First-principles data

At the PBEsol level, triclinic Ga2Al9InP6Sb6 (space group P1, no. 1) (middle pair) (remark: doubtful: the reference from which the result counts may be unsound) shows a pair binding energy (negative = bound) of 0.096 eV.